Ag2MgSiO4 [I-42m, no. 121]
functional: GGA-PBEsol
computed band gap: 0.67 eV

ordered Sc0.5In0.5N [Pmmn, no. 59]
functional: GGA-PBEsol
computed band gap: 1.72 eV

SrSnF6 [P312, no. 149]
functional: HSE06
computed band gap: 8.03 eV

H2Pb2Se2BrCl [Cm, no. 8]
functional: HSE06
computed band gap: 2.46 eV

KNaCd2Bi2 [P4mm], on the lattice of KNaMg2Bi2
functional: GGA-PBEsol
computed band gap: 0.00 eV

ordered Ca0.5Sr1.5Zn [P4mm, no. 99]
functional: HSE06
computed band gap: 0.00 eV

V2W2O11 [R-3m, no. 166]
functional: DD-r²SCANH
computed band gap: 1.97 eV

Ru2Rh [R32, no. 155]
functional: HSE06
computed band gap: 0.00 eV

InAl2As2Sb [Cm]
functional: HSE06
computed band gap: 0.82 eV

KNaZnTe2 [I-4m2]
functional: HSE12
computed band gap: 2.07 eV

SrCaNi2Ag2Si4 [C222]
functional: HSE06
computed band gap: 0.00 eV

InBNP [P3m1, no. 156], at 7.5 GPa
functional: HSE06
computed band gap: 0.84 eV

ordered Ge0.75Si0.25O2 [Cmmm, no. 65]
functional: HSE06
computed band gap: 4.47 eV

CaAg4Au [R3m, no. 160]
functional: r²SCAN
computed band gap: 0.00 eV

Sr2IrGe [R3m, no. 160], using the Sr2NiGe cell parameters
functional: GGA-PBEsol
computed band gap: 0.00 eV

yttrium oxytelluride [I4/mmm, no. 139], (110) biaxial strain, ε = -1.6%
functional: HSE06
computed band gap: 1.72 eV